Crystal	Symmetry	Method	Result
tetragonal Li2NaRbO2	P4/nmm	DFT (r2SCAN)	bulk modulus 28 GPa
orthorhombic NaKTe	Pnma	r²SCAN+rVV10	formation energy -1.21 eV per atom
tetragonal BiSrCs	P4/nmm	HSEsol	atomic volume 48.6 A^3/atom
RbI	P63/mmc	rev-vdW-DF2	magnetic moment 0.00 μ_B/atom
rhombohedral Re2Mo3C4	R3m	DFT (r2SCAN)	shear modulus 250 GPa; Young's modulus E 615 GPa
orthorhombic Be5SiB3	Imm2	DFT-PBE	formation energy -0.06 eV per atom
K2CuAuCl6	P-1	r²SCAN+rVV10	formation energy -1.32 eV per atom
CoThV2O8	I-4m2	r²SCAN+U	atomic volume 13.3 A^3/atom
triclinic NiFeO5As	P-1	r²SCAN+U	atomic volume 11.0 A^3/atom
double perovskite NbCoSr2O6	Fm-3m	r²SCAN+U	atomic volume 11.7 A^3/atom
trigonal Hf2Ba3GeO9	P-3m1	DFT (r2SCAN)	atomic volume 13.6 A^3/atom
tetragonal PdCaF4	I4/mcm	DFT (r2SCAN)	formation energy -2.82 eV per atom
monoclinic Se6Br4	C2/m	r²SCAN+D4	magnetic moment 0.00 μ_B/atom
orthorhombic Al6Mo	Cmcm	DFT (r2SCAN)	magnetic moment 0.00 μ_B/atom
tetragonal MnI2Cl4	I-4	r²SCAN+U	maximum local magnetic moment 4.36 μB; saturation magnetization 0.00 T; energetic preference for ferromagnetism over the lowest-lying alternative ordering -1 meV per magnetic atom
CsHg3Cl5	I4mm	r²SCAN+rVV10	theoretical band gap 1.39 eV